r2SCAN meta-GGA predicts that ScHfTaO₆ (P4₂nm) has a largest shear thickness coupling k2 of 0.0 %, a largest clamped film e31f of 0.12 C/m² and a largest harvesting figure of 0.05 GPa.
r2SCAN meta-GGA gives Zn₂InSbO₆ (R3) a largest shear thickness coupling k2 of 3.0 %, a largest clamped film e31f of 0.66 C/m² and a largest harvesting figure of 2.8 GPa.
r2SCAN meta-GGA gives K2ZnP4O12 (Cc) a largest shear thickness coupling k2 of 1.7 %, a largest clamped film e31f of 0.23 C/m² and a largest harvesting figure of 0.78 GPa.
r2SCAN meta-GGA gives 27R-SiC (R3m) a largest shear thickness coupling k2 of 0.0 %, a largest clamped film e31f of 0.04 C/m² and a largest harvesting figure of 0.01 GPa.
r2SCAN+rVV10 and r2SCAN gives In₂AsP (I4̄2d) a largest shear thickness coupling k2 of 0.0 %, a largest clamped film e31f of 0.02 C/m² and a largest harvesting figure of 0 GPa.
r2SCAN+rVV10 and r2SCAN gives MgHg2CdSe4 (I-42m) a largest shear thickness coupling k2 of 4.1 %, a largest clamped film e31f of 0.40 C/m² and a largest harvesting figure of 1.2 GPa.
r2SCAN+rVV10 and r2SCAN gives NaSnP (P6₃mc) a largest shear thickness coupling k2 of 3.3 %, a largest clamped film e31f of 0.22 C/m² and a largest harvesting figure of 0.47 GPa.
r2SCAN+rVV10 and r2SCAN predicts that InAlSb₂ (P4̄m2) has a largest shear thickness coupling k2 of 0.2 %, a largest clamped film e31f of 0.09 C/m² and a largest harvesting figure of 0.1 GPa.
r2SCAN meta-GGA predicts that RhSnSbO₆ (P4₂nm) has a largest shear thickness coupling k2 of 0.0 %, a largest clamped film e31f of 0.07 C/m² and a largest harvesting figure of 0.06 GPa.
r2SCAN+rVV10 and r2SCAN predicts that NH₄Be₂(BO₃)F₂ (R3) has a largest shear thickness coupling k2 of 2.2 %, a largest clamped film e31f of 0.15 C/m² and a largest harvesting figure of 0.5 GPa.
r2SCAN meta-GGA predicts that CaZn2TeO6 (R3) has a largest shear thickness coupling k2 of 10.1 %, a largest clamped film e31f of 1.15 C/m² and a largest harvesting figure of 12.1 GPa.
r2SCAN meta-GGA predicts that LiGaRh4O8 (F-43m) has a largest shear thickness coupling k2 of 0.0 %, a largest clamped film e31f of 0.05 C/m² and a largest harvesting figure of 0.03 GPa.
r2SCAN meta-GGA gives La₃ZnAlS₇ (P6₃) a largest shear thickness coupling k2 of 15.1 %, a largest clamped film e31f of 1.15 C/m² and a largest harvesting figure of 7.7 GPa.
r2SCAN+rVV10 and r2SCAN gives Mg₂CdTe₃ (Cc) a largest shear thickness coupling k2 of 1.3 %, a largest clamped film e31f of 0.14 C/m² and a largest harvesting figure of 0.3 GPa.
r2SCAN+rVV10 and r2SCAN gives WMoSe₃S (P6̄m2) a largest shear thickness coupling k2 of 0.1 %, a largest clamped film e31f of 0.11 C/m² and a largest harvesting figure of 0.09 GPa.
r2SCAN meta-GGA predicts that BeCN₂ (I4̄2d) has a largest shear thickness coupling k2 of 1.4 %, a largest clamped film e31f of 0.27 C/m² and a largest harvesting figure of 1.4 GPa.
r2SCAN meta-GGA gives Ga₃SiCN₃ (Pm) a largest shear thickness coupling k2 of 1.5 %, a largest clamped film e31f of 0.48 C/m² and a largest harvesting figure of 2.6 GPa.
r2SCAN meta-GGA gives Hf₂Pd₂InSb (I4̄2d) a largest shear thickness coupling k2 of 0.1 %, a largest clamped film e31f of 0.12 C/m² and a largest harvesting figure of 0.07 GPa.
r2SCAN meta-GGA gives La₃AlO₆ (Cmc2₁) a largest shear thickness coupling k2 of 0.5 %, a largest clamped film e31f of 0.47 C/m² and a largest harvesting figure of 1.6 GPa.
r2SCAN and PBEsol+U gives stannite-type Ag₂FeSnS₄ a largest shear thickness coupling k2 of 1.6 %, a largest clamped film e31f of 0.22 C/m² and a largest harvesting figure of 0.5 GPa.
r2SCAN and HSE06 predicts that La₃AlVS₇ (P6₃) has a largest shear thickness coupling k2 of 16.2 %, a largest clamped film e31f of 1.13 C/m² and a largest harvesting figure of 7.2 GPa.
r2SCAN meta-GGA gives SrTaAsO₆ (P312) a largest shear thickness coupling k2 of 1.0 %, a largest clamped film e31f of 0.41 C/m² and a largest harvesting figure of 1.3 GPa.
r2SCAN meta-GGA predicts that BiB₃O₆ (Pca2₁) has a largest shear thickness coupling k2 of 1.6 %, a largest clamped film e31f of 1.31 C/m² and a largest harvesting figure of 7.2 GPa.
r2SCAN meta-GGA gives Si2ON2 (Cmc21) a largest shear thickness coupling k2 of 0.9 %, a largest clamped film e31f of 0.29 C/m² and a largest harvesting figure of 1.7 GPa.
r2SCAN and HSE06 gives Y₃MnAlS₇ (P6₃) a largest shear thickness coupling k2 of 3.3 %, a largest clamped film e31f of 0.43 C/m² and a largest harvesting figure of 1.3 GPa.
r2SCAN meta-GGA predicts that orthorhombic MgGeN2 (Pna21) has a largest shear thickness coupling k2 of 7.8 %, a largest clamped film e31f of 1.09 C/m² and a largest harvesting figure of 13.4 GPa.
r2SCAN+rVV10 and r2SCAN gives WTeSe (P6̄m2) a largest shear thickness coupling k2 of 0.0 %, a largest clamped film e31f of 0.06 C/m² and a largest harvesting figure of 0.02 GPa.
r2SCAN meta-GGA gives RhGeS (P2₁) a largest shear thickness coupling k2 of 0.0 %, a largest clamped film e31f of 0.15 C/m² and a largest harvesting figure of 0.1 GPa.
r2SCAN meta-GGA gives NaNd₃GeS₇ (P6₃) a largest shear thickness coupling k2 of 9.5 %, a largest clamped film e31f of 0.98 C/m² and a largest harvesting figure of 5.4 GPa.
r2SCAN meta-GGA gives BeGeAs2 (I-42d) a largest shear thickness coupling k2 of 0.3 %, a largest clamped film e31f of 0.15 C/m² and a largest harvesting figure of 0.2 GPa.
r2SCAN+rVV10 and r2SCAN gives NaBaP (P6̄2m) a largest shear thickness coupling k2 of 0.0 %, a largest clamped film e31f of 0.04 C/m² and a largest harvesting figure of 0.01 GPa.
r2SCAN+U and HSE06 gives ZnSc₂VO₆ (P1) a largest shear thickness coupling k2 of 14.4 %, a largest clamped film e31f of 2.10 C/m² and a largest harvesting figure of 19.2 GPa.